rhombohedral Pt$_{2}$CuAl$_{4}$ [R-3m] was studied in vdW-DF (remark: doubtful: it includes the strain energy of another functional's geometry), where its formation enthalpy equals -0.78 eV per atom.
Within LDA, trigonal Li$_{7}$Au$_{2}$ [P-31m] (remark: doubtful: it includes the strain energy of another functional's geometry) is found to have a formation enthalpy of -0.27 eV per atom.
Within SevenNet-l3i5 (machine-learned potential), monoclinic NiAg$_{2}$CuSn$_{4}$ [C2/m] is found to have a formation enthalpy of -0.06 eV per atom.
Within r2SCAN, tetragonal ordered ZnS$_{0.25}$Se$_{0.5}$Te$_{0.25}$ [P-4m2] is found to have a formation enthalpy of -0.78 eV per atom.
tetragonal KAu$_{2}$PO$_{4}$ [I-42m] was studied in r2SCAN, where its formation enthalpy equals -1.30 eV per atom.
tetragonal Mn$_{2}$AlZn [P4/mmm] was studied in PET-OMat-S (machine-learned potential), where its formation enthalpy equals -0.10 eV per atom.
trigonal BaInAlF$_{6}$ [P312] was studied in r2SCAN, where its formation enthalpy equals -3.44 eV per atom.
hexagonal TiRuSi [P-62m] was studied in r2SCAN, where its formation enthalpy equals -0.89 eV per atom.